Within MACE-MPA-0 (machine-learned potential), TaTi3 in Fm-3m (remark: doubtful: the cell and its end members may not have kept one structure) is found to have an enthalpy of mixing ΔH_mix with respect to pure Im-3m tantalum and Im-3m titanium of 16.05 meV/atom. Ta3Ti in Fm-3m was studied in DFT (PBEsol) (remark: doubtful: it includes the strain energy of another functional's geometry), where its enthalpy of mixing ΔH_mix with respect to pure Im-3m tantalum and Im-3m titanium equals 20.44 meV/atom. TaTi in Pm-3m was studied in EAM (force field), where its enthalpy of mixing ΔH_mix with respect to pure Im-3m tantalum and Im-3m titanium equals 158.0 meV/atom.